| Compound | Case | Method | Remark | E_seg relative to a substitutional site in bulk RhAl (negative if bound) [eV] |
|---|---|---|---|---|
| Zn substituting for Al at the Σ3 (112)[1-10] symmetric tilt grain boundary in RhAl with the CsCl structure | Al substitutional site, 1.3 Å off the boundary plane, 1 solute/0.87 nm² | r²SCAN | not checked against measurements | -0.01 |